Calculated properties

| Compound | Symmetry | Case | Method | Remark | top zone-centre optical mode [1/cm] |
|---|---|---|---|---|---|
| CdHgSe2 | P-4m2 | -1% biaxial strain in the (001) plane | PBEsol | without LO-TO splitting | 181 |
| InBi (indium bismuthide) | P4/nmm | +1.2% [001] uniaxial strain | PET-OMat-S (machine-learned potential) | without LO-TO splitting | 129 |
| InGaPAs | Pmm2 | - | r2SCAN | without LO-TO splitting | 324 |
| TaNbCN | P3m1 | biaxially strained by -2.4% in the (10-10) plane | PBEsol | without LO-TO splitting | 702 |
| MnNi | P-6m2 | - | MEAM (force field) | not the ground state; without LO-TO splitting | 251 |
| Sn3Si5 | P-43m | +2.4% [111] uniaxial strain | PBEsol | without LO-TO splitting | 420 |
| V3WO8 | Cmmm | - | PET-OMat-S (machine-learned potential) | without LO-TO splitting | 759 |
| AlBN2 | P3m1 | +2.4% [0001] uniaxial strain | PBEsol | without LO-TO splitting | 973 |